Calculations on Sn substituting for Bi in LaBiAl2O6 (R3) (1 in 4) with DFT (PBEsol) yield a net spin moment of the cell of 1 μB and a largest spin moment on one atom of 0.225 μB.
Calculations on Bi substituting for S (site 3 of 4) in Hf3PtS8 (C2/m) (1 in 24) with rVV10 (remark: doubtful: the k-mesh, or the interpolation on it, may be too coarse) yield a net spin moment of the cell of 0.333 μB and a largest spin moment on one atom of 0.083 μB.
Calculations on Li_Sn in 1T-SnS2 (11.1% Li) with DFT (r2SCAN) (remark: doubtful: the moment doesn't fit the electron count, so bands are partly filled on this k-mesh) yield a net spin moment of the cell of 1.59 μB and a largest spin moment on one atom of 0.171 μB.
With DFT (PBEsol), we obtain for Al substituting for Si (site 2 of 2) in Sn3Si3N8 (C2) (1 in 6) a net spin moment of the cell of 0.999 μB and a largest spin moment on one atom of 0.114 μB.
Calculations on Au_Pd in lanthanum palladium oxide (La2Pd2O5) (P4_2/m) (1 in 8) with DFT (r2SCAN) yield a net spin moment of the cell of 1 μB and a largest spin moment on one atom of 0.412 μB.
With DFT (r2SCAN), we obtain for Si_P in ordered Mg0.5Cd0.5GeP2 (I-4) (1 in 16) a net spin moment of the cell of 1 μB and a largest spin moment on one atom of 0.271 μB.
With DFT (r2SCAN), we obtain for Ge_P in TiCaP2O8 (C2/m) (1 in 6) a net spin moment of the cell of 1 μB and a largest spin moment on one atom of 0.663 μB.
With DFT (PBEsol), we obtain for neutral v_Cl in rubidium potassium rhodium chloride (Rb2KRhCl6) (P-3m1) (30-atom cell) a net spin moment of the cell of 1 μB and a largest spin moment on one atom of 0.616 μB.
Calculations on Sr_U in C15 Al2U (1 in 8) with DFT (r2SCAN) (remark: doubtful) yield a net spin moment of the cell of 22.74 μB.
Calculations on Se_N (site 1 of 4) in Hf3N2O3 (Cm) (1 in 8) with TM yield a net spin moment of the cell of 0.999 μB and a largest spin moment on one atom of 0.148 μB.
Calculations on neutral Fe_Cr in manganese chromium iron oxide (Mn2Cr3FeO8) (R-3m) (28-atom cell) with DFT (PBEsol) yield a net spin moment of the cell of 10 μB and a largest spin moment on one atom of 3.687 μB.
With r2SCAN+D3(BJ)-ATM, we obtain for Ti_Zn in wurtzite ZnS (1 in 18) a net spin moment of the cell of 2 μB and a largest spin moment on one atom of 1.484 μB.
Calculations on P_O in alpha-cristobalite GeO2 (1 in 16) with DFT (r2SCAN) yield a net spin moment of the cell of 1 μB and a largest spin moment on one atom of 0.482 μB.
With optPBE-vdW, we obtain for Au_Pt (next to 2 Co and 10 Pt) in CoPt5 intermetallic (P-62m) (1 in 30) (remark: doubtful) a net spin moment of the cell of 23.42 μB.
Calculations on Sn_Ti in titanium manganese telluride (TiMnTe4) (P-3m1) (1 in 4) with hybrid DFT (HSE06) (remark: doubtful) yield a net spin moment of the cell of 13.4 μB.
With DFT (PBEsol), we obtain for Y_Ba in barium vanadium oxide (Ba2V2O7) (C2/m) (16.7% Y) a net spin moment of the cell of 1 μB and a largest spin moment on one atom of 0.141 μB.